Computed values

ScInN2 (space group P-4m2), neutral In-on-Sc antisite, 32-atom cell, from the pure elements | GGA-PBEsol | E_f 3.46 eV
Cu11Ga3 (space group Pm), neutral copper vacancy (V_Cu) (site 3 of 6), gallium-rich, 28 atoms/cell | r²SCAN | E_f 0.80 eV
Rh4Ni (space group I4/mmm), neutral Ni vacancy, 25-atom cell, Rh-rich | r²SCAN+rVV10 | E_f 1.74 eV
Ba4Mg3Zn (space group P4/mmm), neutral zinc antisite on the magnesium site (Zn_Mg) (next to 8 Ba and 6 Mg), 32-site supercell, all Δμ = 0 relative to the elemental phases | r²SCAN | E_f -0.12 eV
In5AlAs6 (space group P3m1), neutral aluminum antisite on the arsenic site (Al_As) (site 4 of 6), 36-site supercell, all Δμ = 0 relative to the elemental phases | GGA-PBEsol | E_f 2.25 eV
Y2IrRh (space group P4/mmm), neutral iridium antisite on the rhodium site (Ir_Rh), 32-site supercell, all Δμ = 0 relative to the elemental phases | r²SCAN | E_f 0.03 eV
TaSn2Se6, neutral selenium vacancy (V_Se) (next to 1 Sn and 2 Ta) in a sheet, 27-site supercell, all Δμ = 0 relative to the elemental phases | GGA-PBEsol | E_f 1.32 eV
Ba8Pt5 (space group Amm2), neutral barium vacancy (V_Ba) (4-fold site), platinum-rich, 26 atoms/cell | MS1 (remark: doubtful: it includes the strain energy of another functional's geometry) | E_f 0.47 eV
BaCaTa2O6 (space group P4/mmm), neutral Ca vacancy, 40-atom cell, from the pure elements | HSE06 (remark: doubtful: it includes the strain energy of another functional's geometry) | E_f 0.00 eV
Y8GaP3Se4 (space group R-3m), neutral selenium antisite on the phosphorus site (Se_P), 32-site supercell, all Δμ = 0 relative to the elemental phases | GGA-PBEsol | E_f -0.31 eV
V5Mo4 (space group I4/mmm), neutral molybdenum antisite on the vanadium site (Mo_V) (next to 4 Mo and 4 V), molybdenum-rich, 27 atoms/cell | HSE06 (remark: doubtful: it includes the strain energy of another functional's geometry) | E_f -0.48 eV
Mg5Ag4Cu (space group P4/mmm), neutral silver vacancy (V_Ag) (8-fold site), 40-site supercell, all Δμ = 0 relative to the elemental phases | BEEF-vdW (remark: doubtful: it includes the strain energy of another functional's geometry) | E_f 0.76 eV
GeSi3C3Sn (space group P3m1), neutral H interstitial, 48-atom cell, from the pure elements | OFR2 (remark: doubtful: it includes the strain energy of another functional's geometry) | E_f 0.26 eV
Ba3OS2 (space group P-3m1), neutral sulfur self-interstitial (S_i), 24-site supercell, all Δμ = 0 relative to the elemental phases | HSE06 (remark: doubtful: it includes the strain energy of another functional's geometry) | E_f 0.00 eV
Pt3Cu4 (space group R3), neutral boron at an interstitial site (B_i), platinum-rich, 28 atoms/cell | r²SCAN+SOC | E_f 0.43 eV
Y2InAlN4 (space group Pm), neutral nitrogen vacancy (V_N) (site 4 of 4), 32-site supercell, all Δμ = 0 relative to the elemental phases | HSE06 (remark: doubtful: it includes the strain energy of another functional's geometry) | E_f 2.17 eV